DFT results

HSE gives a Bi atom occupying an As lattice site in Ag3AsS4 (space group Pmn2_1) (12.5% Bi substitution) a calculated widest gap near the Fermi level of 1.203 eV and a calculated gap between filled and empty levels of 1.203 eV.